DFT results

tetragonal ordered SrSe₀.₈Te₀.₂ (space group I4/m, No. 87) was studied in r2SCAN0, where its calculated minimum direct band gap equals 4.209 eV.